Calculated properties

According to r2SCAN, MgAl2O4 [Imma] has a lattice thermal conductivity in r2SCAN at 300 K in the best direction of 47.92 W/(m K). According to r2SCAN, Sr3Al3Ge2SbO14 [P321] has a lattice thermal conductivity in r2SCAN at 300 K in the best direction of 3.06 W/(m K). According to r2SCAN, CaGe(BO3)2 [R-3] has a lattice thermal conductivity in r2SCAN at 300 K in the best direction of 15.45 W/(m K).